Computed values

crystal & space group & system & functional & remark & result \\
\hline
rearranged form of amorphous Al2O3 with F & - & one impact of a neutral 15 eV Ar atom, incident along the normal, aimed at a point 0.1 Å from the highest atom, which is F, on a line that passes 0.07 Å from F 1.3 Å above the top and 0.98 Å from Al at the top, slab at 0 K, at the moment of the greatest force on the projectile & r²SCAN+rVV10 on r²SCAN geometries & not checked against measurements; one trajectory, not a mean; a learned potential made the glass & potential energy U, with U = 0 for the slab at rest and the projectile infinitely far away 6.09 eV \\
α-cristobalite SiO2(101) with 4.9 single silanols per nm² & - & reaction O-WF5* + tBuOH → O-WF4(OtBu)* + HF (co-reactant's ligand exchange; following O-H* + WF6 → O-WF5* + HF; the grafted W is bonded to one O of the surface), 1.63 nm² cell & r²SCAN+rVV10 & - & position of the slab's highest filled level on the vacuum scale following the reaction and release of any volatile product -8.09 eV; position of the reacted slab's lowest empty electronic state relative to E_vac after release of any product gas -4.22 eV; change in outward dipole moment per cell from the pre-reaction to the post-reaction surface (any gaseous product removed) 0.30 e Å \\
(2×1)-reconstructed Ge(100) surface with each dimer capped by one SH and one H and all SH on the same side of the row & - & band of the Hf-Cl stretch of Cl bonded to Hf (the higher in wavenumber of 2 such; one mode per cell) at the reacting site after the step S-H* + HfCl4 → S-HfCl3* + HCl, cell area 1.3 nm² & rev-vdW-DF2 & the product may have lower forms & wave number (harmonic) 389 cm-1 \\
Si-O acid hydrolysis step in wet etching of Al silicate with aqueous H₃O⁺ (cluster model Si(OH)₃-OAl(OH)₂(H₂O)) & - & extra explicit waters: 3, etchant: 1 M, mechanism: associative & ωB97M-V/SMD//B3LYP-D4 & this method missed its lab check; includes the metal's uptake of water; the metal may hold too few waters; forms with a further bridge, which can be much lower, were left out & electronic energy ΔE of the product complex referenced to the free reactants -85.7 kJ/mol \\
HfO₂ in the polar orthorhombic Pca2_1 structure with S substituted on 3.12% of the anion sites & - & supercell of Hf₃₂O₆₂S₂, σij = 0 for all components & DFT-LDA & not checked against measurements & bulk modulus K (VRH) 228 GPa; Hill-averaged shear modulus 111 GPa \\
amorphous oxide of In and Ga in the atomic ratio 2:1 & - & In atom (bonded to 6 O; 3.85 Å from the defect) at interstitial H (charge -1; as H on metal; nearest metals In at 1.8 Å, In at 1.9 Å, In at 2.9 Å, In at 3.0 Å and Ga at 3.7 Å) & r2SCAN meta-GGA & not checked against measurements; a learned potential made the glass; usually not the lowest form at this charge; without the cell's charged background, about 0.2 eV higher per unit of positive charge; with the core hole its sign may differ & In 1s binding energy shift in the initial-state approximation, relative to the In mean in the pristine film -0.24 eV; initial-state ΔBE(In 1s) vs. the same atom without the defect -0.20 eV \\
zircon-type HfSiO₄ & - & aluminum-silicon pair (Al_Si–Si_Hf), charge -2, spin 1/2, about C1 symmetry, nucleus: O with 1 Si at 1.60 Å and 1 Hf at 2.14 Å, 2.42 Å from the atom with the most spin & PBEsol on HSE06 geometries & - & ¹⁷O A_iso -87.2 MHz; ¹⁷O anisotropic HFCC A_aniso (A∥ = A_iso + 2A_aniso) -7.49 MHz; ¹⁷O nuclear quadrupole coupling e²Qq/h 2.48 MHz; site spin magnetisation (Voronoi-cell integration) 0.066 electrons \\
Mg-doped GaAlAs₂ (P-4m2, 1.4×10²¹ cm⁻³, 12.5% of Ga sites substituted) & - & atomically ordered alloy, neutral dopants on a regular lattice, r2SCAN cell of the dopant-free crystal, SOC off & LAK on r²SCAN geometries & the same calculation in HSE06 missed its lab check & calculated energy gap change of the dopant-free host with an equal number of holes in a homogeneous neutralizing background 0.018 eV; blue shift of the absorption edge of the undoped host at the same hole concentration in jellium 0.340 eV; optical mass m_opt with the acceptors replaced by host atoms and jellium at the same hole count 0.529 mₑ; bare plasma frequency ωp of the pristine host at equal hole density in a uniform neutralising background 1.89 eV \\
an O vacancy near the interface of amorphous HfO2 on amorphous Al2O3 & - & 5.5 Å into the amorphous HfO2 from interface 1, at a site bonded to 3 Hf, Fermi level at the VBM of amorphous HfO2, against O2 molecules & HSE06 hybrid DFT & one site in one model; not checked against measurements & defect formation energy in charge state 0 6.32 eV \\
monoclinic HfO₂ & - & yttrium-vacancy pair (Y_Hf–V_O), 3-coordinate O site, mean O–Hf bond length 2.08 Å, spin-only moments 0 μB (charge -1) and 1 μB (charge -2) & HISS & the pair isn't bound at some charges; the host also self-traps holes; such values missed their lab check & vertical photoluminescence energy for hole capture at charge -2 5.46 eV \\
zinc-blende GaAs & F-43m & Ga on As's site next to Ga on As's site, charge +1, spin 1/2, about Cs symmetry, nucleus: Ga with 3 As at 2.44 to 2.46 Å and 1 Ga at 2.56 Å, 2.56 Å from the atom with the most spin, mean of 2 alike & HSE06 hybrid DFT & the ground state is unsure; the isotropic part lacks core polarization & A_iso(⁶⁹Ga) 167 MHz; b(⁶⁹Ga) (axial hf term, A∥ = a + 2b) 44.4 MHz \\
Co_3 supported on adsorbate-free hexagonal-phase La₂O₃(0001) & - & most stable 3D or vertical isomer & r²SCAN+rVV10 & - & shortest Co-Co distance in the cluster 2.19 Å; distance to the nearest surface O atom 1.82 Å; overall charge state of the cluster from Bader charge analysis 0.09 e; net spin magnetisation of the cluster by Hirshfeld partitioning 5.1 μB; adhesion energy relative to the free cluster frozen in its supported geometry (positive = bound) 3.37 eV \\
(2×1)-reconstructed Si(100) surface with each dimer capped by one NH₂ and one H and all NH₂ on the same side of the row & - & band of the Hf-N stretch of N bonded to two C and Hf (mixed with the motion of the slab's own bonds; the lower in wavenumber of 2 such; one mode per cell) at the reacting site after the step N-H* + Hf(NEtMe)4 → N-Hf(NEtMe)3* + HNEtMe, cell area 1.2 nm² & DFT (PBEsol) & not checked against measurements; the product may have lower forms; less sure, as it couples to atoms that were held & IR band intensity per simulation cell (electric field along the surface normal) 0.0 km/mol \\
bare Rh(111) & - & C atom (in C4H10NSi; bonded to 3 H and C; one of 2 alike) of reacted SiH3(NEt2) (split into C4H10NSi (on Rh) and 3 × H (on Rh)), coverage 1.01 per nm² & r²SCAN+rVV10 & other products may be lower & C–H bond length 1.09 Å; bond length d(C-C) 1.52 Å; vertical offset Δz from the highest non-H atom of the pre-adsorption surface 4.0 Å \\
the aqueous cleavage of the Ti-N bond of Ti(OH)3-NHTi(OH)3 (a cluster model of the oxidised surface of a nitride of Ti) by Cl⁻ & - & 3 further explicit waters, etchant at 1 mol/L, a path on which the metal first binds the new group & r²SCAN-D4/SMD//B3LYP-D4 & this method missed its lab check; the metal has fewer neighbors than in many solids, so may react far more easily than its film; the metal may hold too few waters; ωB97M-V's barriers on metals are below measured ones; forms with a further bridge, which can be much lower, were left out & free energy of activation ΔG_act (25 °C, max. rise from reactants or any prior minimum) 22.0 kJ/mol; decadic logarithm of the Eyring–Polanyi rate per bond in s⁻¹ at 25 °C with etchant at 1 mol dm⁻³ 8.9 \\
a-In–Ga–Zn–O with cation ratio In:Ga:Zn = 3:2:1 & - & O atom (bonded to 4 In; 2.48 Å from the defect) at an O vacancy (charge +2; the missing O was bonded to 4 In; nearest metals In at 2.2 Å, In at 2.4 Å, In at 2.5 Å, In at 2.5 Å and In at 3.0 Å) & HSE06 on r²SCAN geometries & such values missed their lab check; a learned potential made the glass & NQCC C_Q for ¹⁷O -3.28 MHz \\
polar orthorhombic (Pca21) ZrO2 with Sr on 3.12% of the cation sites, compensating vacancies on 1.56% of the O sites and uncompensated vacancies on 3.12% of the O sites & - & stress-free, one quasi-random Zr31SrO61 cell & DFT-LDA & not checked against measurements & mean static relative permittivity at constant strain 26.2; mean optical dielectric constant 5.96; εa at fixed strain (static, long axis) 21.8; strain-clamped static dielectric constant εbb 26.6; static dielectric tensor component ε33 at fixed strain, with 3 along the polar axis c 30.2 \\
Ru & P63/mmc & randomly placed Mo atoms on Ru sites, 12.0 per 100 lattice sites & r²SCAN on PBEsol geometries & - & approx. Ru share of PDOS(EF) 89 %; approx. Mo share of PDOS(EF) 11 % \\
zinc-blende AlAs & F-43m & B on As's site, neutral, 2 unpaired electrons & r2SCAN meta-GGA & rough, as its electronic state depends on the k-points; sensitive to a small gap between the defect's levels & minimum principal value of the onsite force-constant tensor Φii of the boron atom 6.4 eV/Å²; on-site IFC of B (intermediate axis) 6.4 eV/Å²; on-site spring constant k_max of boron in the direction of greatest stiffness 12.3 eV/Å² \\
the aqueous oxidation of the Si-Si bond of SiH2(SiH3)-SiH3 (a cluster model of silicon) by HO2⁻ & - & 1 further explicit water, etchant at 1 mol/L, multistep oxidation & ωB97M-V/C-PCM//B3LYP-D4 & this method missed its lab check; with so few waters the separated reactants lie too high, so the etchant seems too reactive & reactant-complex free energy at 25 °C, referenced to the free reactants 14.4 kJ/mol; relative Gibbs energy of TS1 (Si-O formation, 25 °C, separated reactants taken as zero) 14.0 kJ/mol; relative Gibbs energy of the intermediate (bond unbroken, 25 °C, separated reactants = 0) -5.7 kJ/mol; Gibbs free energy of TS2 (Si–O bond formation, Si–Si and O–O bond cleavage) relative to the separated reactants at 25 °C 19.3 kJ/mol; Gibbs energy ΔG of the post-reactive complex relative to the reactants at infinite separation (25 °C) -511.8 kJ/mol \\
surface dissociation step CH₃CNHCH₃* + * → CH₃CNHCH₂* + H* on Co/Si-terminated CoSi₂(110) & - & - & harmonic transition-state theory on rev-vdW-DF2 & this method missed its lab check on barriers & decadic logarithm of the forward rate coefficient in s⁻¹ at 200 °C 4.7; decadic logarithm of the forward rate coefficient in s⁻¹ at 300 °C 6.1; decadic logarithm of the forward rate coefficient in s⁻¹ at 400 °C 7.2; base-10 logarithm of the per-site reverse rate constant in s⁻¹ at 300 °C and unit coverages 5.5 \\
Ti(OiPr)4 adsorbed on hydroxylated β-Ga2O3(010), with 5.8 terminal OH and 5.8 bridging OH per nm² & - & non-dissociative adsorption, θ = 0.49 nm⁻² & r²SCAN+rVV10 & - & deformation energy of the substrate 1.00 eV; molecular deformation energy on adsorption 0.99 eV; interaction energy between the deformed adsorbate and the deformed surface -3.99 eV; Ec^nl contribution to E_ads -0.99 eV \\
gaseous MgEt(NH2) & - & name: amido(ethyl)magnesium & binary-encounter-Bethe (BEB) theory on G0W0 levels//ωB97X-D3(BJ) & not checked against measurements & k_ion (Maxwellian electrons, kBT = 2 eV) 5.9e-16 m³/s; k_ion (Maxwellian electrons, kBT = 3 eV) 4e-15 m³/s; k_ion (Maxwellian electrons, kBT = 5 eV) 2.2e-14 m³/s; k_ion (Maxwellian electrons, kBT = 10 eV) 1e-13 m³/s \\
one extra Y atom in carbon-doped silicon oxide (SiCOH) with a 1:3 methyl-to-Si ratio & - & q = +1 e, Fermi level in mid-gap, arithmetic mean over the global-minimum sites of the cells & r2SCAN meta-GGA & not checked against measurements; the glass is a bond-switching model & dissolution energy relative to bulk Y -0.92 eV; E_sol vs. isolated Y atom -5.03 eV \\
4H-SiC & - & magnesium-oxygen pair (Mg_Si–Oᵢ), 4H polytype, charge +1, spin 1/2, on the quasi-cubic site of Si, about C1 symmetry, nucleus: C with 3 Si at 1.86 to 1.87 Å and 1 Mg at 2.10 Å, with the most spin & r²SCAN on HSE06 geometries & - & site spin magnetisation (Voronoi-cell integration) 0.488 electrons \\
zinc-blende ZnS & No. 216 & boron diffusing interstitially, path: the lowest for long-range travel, charge +3 & r2SCAN meta-GGA & a rival form or path lies close; not checked against measurements & lowest principal value of the elastic dipole difference, saddle point minus orientation-averaged ground state (positive = expansive) -7.1 eV; second-largest eigenvalue of the migration dipole tensor P_sad − ⟨Pgs⟩, ground state averaged over its orientations, positive sign for dilation -4.2 eV; largest eigenvalue of ΔPij = Pij(saddle) − ⟨Pij(ground state)⟩ averaged over orientations (positive for lattice expansion) -0.1 eV \\
bare Ta(110) surface & - & C atom (in C6H18N3Ti; bonded to 3 H and N; C-N 1.47 Å; one of 5 alike) of the adsorbed product of the step Ti(NMe2)4 → Ti(NMe2)3* + NMe2*, 0.81 nm⁻² coverage & r²SCAN ΔSCF on r²SCAN+rVV10 geometries & not checked against measurements; the product may have lower forms & core-level C 1s binding-energy shift (relative to C bonded to 3 H and N in gaseous Ti(NMe2)4, a mean over 8 such atoms, after adding the adsorbate-free surface's work function) -0.29 eV; initial-state part of the C 1s shift (relative to C bonded to 3 H and N in gaseous Ti(NMe2)4, a mean over 8 such atoms, after adding the adsorbate-free surface's work function) 1.94 eV; final-state (screening) part of the C 1s shift (relative to C bonded to 3 H and N in gaseous Ti(NMe2)4, a mean over 8 such atoms, after adding the adsorbate-free surface's work function) -2.23 eV \\
wurtzite AlN & P63mc & Li on Al's site next to Si on Al's site, in its lowest form at each charge & DD-r²SCAN & the spin is unsure; not checked against measurements & minimum principal component of the elastic dipole tensor, charge state +1, Fermi level at the valence band maximum (positive for expansion) -2.9 eV; intermediate principal double-force moment of the defect (elastic dipole, positive = expansive), charge +1, Fermi level at the top of the valence band 0.7 eV; P1 in the +1 charge state for EF = Ev (elastic dipole principal values ordered P1 ≥ P2 ≥ P3, positive for dilatation of the crystal) 5.3 eV \\
decomposition of Al(C₂H₅)(CH₃O)* to Al(CH₃O)* + C₂H₅* on D0₂₃-structured (I4/mmm) ZrAl₃(110) with Al termination & - & - & optB88-vdW//rev-vdW-DF2 & the same calculation in rev-vdW-DF2 missed its lab check & energy barrier for the surface reaction from the adsorbed initial state 0.89 eV \\
CH₃CH(CH₃)NCHCH₃* → CH₃CH(CH₃)NCCH₃* + H* step on a θ-CuAl₂(101) slab with mixed Al/Cu termination & - & - & RPBE//rev-vdW-DF2 & - & energy barrier for the surface reaction from the adsorbed initial state 0.80 eV; TS energy vs. gas-phase reactant 0.79 eV \\
the gas-phase dissociation SeMe(NEt2)⁻ (in loosely held pieces) → SeMe + NEt2⁻ & - & - & ωB97M-V//ωB97X-D3(BJ) & not checked against measurements & energy of dissociation at 0 K 1.45 eV \\
a-In–Ga–Zn–O with cation ratio In:Ga:Zn = 5:1:6 & - & In atom (with a share of the trapped electrons; neighbours O at 2.09, 2.10 and 2.17 Å; nearest metal Zn at 2.82 Å; 4.02 Å from the defect) at interstitial H (charge -1; as a hydroxyl; nearest metals Zn at 2.2 Å, Zn at 2.4 Å, In at 2.5 Å, Zn at 2.7 Å and In at 2.7 Å) & HSE06 ΔSCF on r²SCAN geometries & not checked against measurements; a learned potential made the glass; it may ionize in a larger cell; metals trap two of the electrons, and in HSE06 such forms are almost never as stable as charge +1; without the cell's charged background, about 0.2 eV higher per unit of positive charge & XPS chemical shift ΔEb of the In 3d level relative to its mean in the defect-free film -0.66 eV \\